Calculated properties

formula & symmetry & theory & remark & result \\
\hline
Ca$_{11}$Al$_{14}$O$_{32}$ & C2 & DFT-r2SCAN & signs depend on the cell's orientation & ionic part of the EO coefficient r$_{12}$ 0.34 pm/V; ionic part of the EO coefficient r$_{61}$ 0.34 pm/V; ionic part of the EO coefficient r$_{22}$ -0.23 pm/V; ionic part of the EO coefficient r$_{63}$ 0.18 pm/V; ionic part of the EO coefficient r$_{52}$ 0.13 pm/V; ionic part of the EO coefficient r$_{41}$ 0.10 pm/V \\
4H-aluminium nitride & P6$_3$mc & DFT-r2SCAN & signs depend on the cell's orientation & ionic part of the EO coefficient r$_{33}$ -1.28 pm/V; ionic part of the EO coefficient r$_{13}$ 0.61 pm/V; ionic part of the EO coefficient r$_{51}$ 0.50 pm/V \\
GaS & R3m & r2SCAN and r2SCAN+rVV10 & signs depend on the cell's orientation & ionic part of the EO coefficient r$_{22}$ 0.05 pm/V; ionic part of the EO coefficient r$_{33}$ 0.06 pm/V; ionic part of the EO coefficient r$_{51}$ 0.04 pm/V; ionic part of the EO coefficient r$_{13}$ 0.03 pm/V \\
Zn$_3$GaAlSe$_6$ & R3 & DFT-r2SCAN & signs depend on the cell's orientation & ionic part of the EO coefficient r$_{33}$ -0.32 pm/V; ionic part of the EO coefficient r$_{51}$ 0.32 pm/V; ionic part of the EO coefficient r$_{13}$ 0.19 pm/V; ionic part of the EO coefficient r$_{22}$ -0.04 pm/V; ionic part of the EO coefficient r$_{41}$ 0.12 pm/V; ionic part of the EO coefficient r$_{11}$ 0.23 pm/V \\
BaZnB2O5 & C2 & DFT-r2SCAN & signs depend on the cell's orientation & ionic part of the EO coefficient r$_{52}$ 1.24 pm/V; ionic part of the EO coefficient r$_{41}$ 1.19 pm/V; ionic part of the EO coefficient r$_{63}$ 0.81 pm/V; ionic part of the EO coefficient r$_{12}$ -0.45 pm/V; ionic part of the EO coefficient r$_{22}$ 0.51 pm/V; ionic part of the EO coefficient r$_{61}$ -0.31 pm/V \\
InAlSb2 & P-4m2 & r2SCAN and r2SCAN+rVV10 & signs depend on the cell's orientation & ionic part of the EO coefficient r$_{51}$ -0.45 pm/V; ionic part of the EO coefficient r$_{13}$ -0.88 pm/V \\
CdBeTe$_2$ & Cm & r2SCAN and r2SCAN+rVV10 & signs depend on the cell's orientation & ionic part of the EO coefficient r$_{11}$ -0.31 pm/V; ionic part of the EO coefficient r$_{42}$ 0.73 pm/V; ionic part of the EO coefficient r$_{31}$ 0.28 pm/V; ionic part of the EO coefficient r$_{33}$ -0.24 pm/V; ionic part of the EO coefficient r$_{53}$ -0.05 pm/V; ionic part of the EO coefficient r$_{23}$ -0.40 pm/V \\
Ag3NbSe4 & P-43m & r2SCAN and r2SCAN+rVV10 & signs depend on the cell's orientation & ionic part of the EO coefficient r$_{41}$ -0.14 pm/V \\
ZnIn$_2$Se$_4$ (zinc indium selenide) & P$\bar{4}$2m & r2SCAN and r2SCAN+rVV10 & signs depend on the cell's orientation & ionic part of the EO coefficient r$_{41}$ -1.03 pm/V; ionic part of the EO coefficient r$_{63}$ 0.24 pm/V \\
C$_2$H$_6$KN$_4$O$_4$P & Fdd2 & r2SCAN and r2SCAN+rVV10 & signs depend on the cell's orientation & ionic part of the EO coefficient r$_{42}$ 0.86 pm/V; ionic part of the EO coefficient r$_{13}$ -0.88 pm/V; ionic part of the EO coefficient r$_{51}$ -0.67 pm/V; ionic part of the EO coefficient r$_{23}$ 0.13 pm/V; ionic part of the EO coefficient r$_{33}$ -0.03 pm/V \\
W$_2$SeS$_3$ & P$\bar{6}$m2 & r2SCAN and r2SCAN+rVV10 & signs depend on the cell's orientation & ionic part of the EO coefficient r$_{22}$ 0.01 pm/V \\
SnO (tin(II) oxide) & Pmn2$_1$ & r2SCAN and r2SCAN+rVV10 & signs depend on the cell's orientation & ionic part of the EO coefficient r$_{23}$ 2.41 pm/V; ionic part of the EO coefficient r$_{42}$ 1.59 pm/V; ionic part of the EO coefficient r$_{33}$ 0.76 pm/V; ionic part of the EO coefficient r$_{51}$ -0.50 pm/V; ionic part of the EO coefficient r$_{13}$ -1.48 pm/V \\
MgZnTe$_2$ & P3m1 & r2SCAN and r2SCAN+rVV10 & signs depend on the cell's orientation & ionic part of the EO coefficient r$_{33}$ 0.05 pm/V; ionic part of the EO coefficient r$_{22}$ 0.15 pm/V; ionic part of the EO coefficient r$_{13}$ 0.24 pm/V; ionic part of the EO coefficient r$_{51}$ -0.04 pm/V \\
Ag$_2$GaAlTe$_4$ & I$\bar{4}$ & r2SCAN and r2SCAN+rVV10 & signs depend on the cell's orientation & ionic part of the EO coefficient r$_{41}$ -0.66 pm/V; ionic part of the EO coefficient r$_{63}$ -0.31 pm/V; ionic part of the EO coefficient r$_{13}$ -0.05 pm/V; ionic part of the EO coefficient r$_{51}$ -0.11 pm/V \\
AgB$_3$O$_5$ & Pna2$_1$ & DFT-r2SCAN & signs depend on the cell's orientation & ionic part of the EO coefficient r$_{51}$ 0.38 pm/V; ionic part of the EO coefficient r$_{13}$ 0.21 pm/V; ionic part of the EO coefficient r$_{33}$ 0.12 pm/V; ionic part of the EO coefficient r$_{42}$ -0.18 pm/V; ionic part of the EO coefficient r$_{23}$ 0.67 pm/V \\
ZnBeS$_2$ & Pna2$_1$ & DFT-r2SCAN & signs depend on the cell's orientation & ionic part of the EO coefficient r$_{33}$ -0.25 pm/V; ionic part of the EO coefficient r$_{23}$ -0.04 pm/V; ionic part of the EO coefficient r$_{42}$ 0.01 pm/V; ionic part of the EO coefficient r$_{51}$ -0.02 pm/V; ionic part of the EO coefficient r$_{13}$ 0.09 pm/V \\
Mg$_2$InNbO$_6$ & R3 & DFT-r2SCAN & signs depend on the cell's orientation & ionic part of the EO coefficient r$_{33}$ 6.21 pm/V; ionic part of the EO coefficient r$_{51}$ 1.99 pm/V; ionic part of the EO coefficient r$_{22}$ -0.54 pm/V; ionic part of the EO coefficient r$_{11}$ -0.22 pm/V; ionic part of the EO coefficient r$_{13}$ -0.06 pm/V; ionic part of the EO coefficient r$_{41}$ -0.14 pm/V \\
PbReO$_4$Cl & Pmn2$_1$ & DFT-r2SCAN & signs depend on the cell's orientation & ionic part of the EO coefficient r$_{51}$ 9.51 pm/V; ionic part of the EO coefficient r$_{33}$ 6.45 pm/V; ionic part of the EO coefficient r$_{42}$ 2.50 pm/V; ionic part of the EO coefficient r$_{23}$ 2.20 pm/V; ionic part of the EO coefficient r$_{13}$ 0.93 pm/V \\
MgHgTe$_2$ & I$\bar{4}$2d & r2SCAN and r2SCAN+rVV10 & signs depend on the cell's orientation & ionic part of the EO coefficient r$_{63}$ -5.89 pm/V; ionic part of the EO coefficient r$_{41}$ -2.65 pm/V \\
MgBeS$_2$ & Cm & DFT-r2SCAN & signs depend on the cell's orientation & ionic part of the EO coefficient r$_{42}$ -0.94 pm/V; ionic part of the EO coefficient r$_{23}$ -0.73 pm/V; ionic part of the EO coefficient r$_{11}$ 0.78 pm/V; ionic part of the EO coefficient r$_{62}$ -0.39 pm/V; ionic part of the EO coefficient r$_{53}$ -0.47 pm/V; ionic part of the EO coefficient r$_{33}$ 0.09 pm/V \\
Zr$_3$WN$_6$ & Cmc2$_1$ & DFT-r2SCAN & signs depend on the cell's orientation & ionic part of the EO coefficient r$_{23}$ -2.20 pm/V; ionic part of the EO coefficient r$_{33}$ 1.93 pm/V; ionic part of the EO coefficient r$_{42}$ -0.63 pm/V; ionic part of the EO coefficient r$_{13}$ -0.60 pm/V; ionic part of the EO coefficient r$_{51}$ -0.35 pm/V \\
La$_4$Cu$_4$O$_4$SeS$_3$ & P4mm & DFT-r2SCAN & signs depend on the cell's orientation & ionic part of the EO coefficient r$_{33}$ 0.37 pm/V; ionic part of the EO coefficient r$_{51}$ 0.30 pm/V; ionic part of the EO coefficient r$_{13}$ -0.05 pm/V \\
MgHgS$_2$ & I$\bar{4}$2d & DFT-r2SCAN & signs depend on the cell's orientation & ionic part of the EO coefficient r$_{63}$ -6.45 pm/V; ionic part of the EO coefficient r$_{41}$ -3.09 pm/V \\
BiAsN & Cm & r2SCAN and r2SCAN+rVV10 & signs depend on the cell's orientation & ionic part of the EO coefficient r$_{21}$ -0.04 pm/V; ionic part of the EO coefficient r$_{62}$ -0.10 pm/V; ionic part of the EO coefficient r$_{11}$ 0.18 pm/V; ionic part of the EO coefficient r$_{31}$ 0.75 pm/V; ionic part of the EO coefficient r$_{53}$ 0.25 pm/V; ionic part of the EO coefficient r$_{33}$ -1.32 pm/V \\